formula	case	theory	remark	Arrhenius activation energy for reaction from the adsorbed state (250 °C) [eV]	log10 k_fwd (k_fwd in s⁻¹, adsorbed reactant) at 250 °C	decadic logarithm of the reverse reaction rate constant, k in s⁻¹, at 250 °C	log10 of the reaction probability at 250 °C
methyl-functionalized amorphous SiO₂ (model of SiOCH) with 2.8 Si-CH₃/nm² and 1.4 OH/nm²	reaction O-H* + MoO2Br2 → O-MoO2Br* + HBr, surface cell area 1.45 nm², p = 10 Pa	transition-state theory on HSE06-D3(BJ)//r2SCAN+rVV10	r2SCAN+rVV10 missed its lab check on sticking probabilities; one patch of a glass that a learned potential made; the slab may have a lower form	0.85	4.1	6.3	-5.3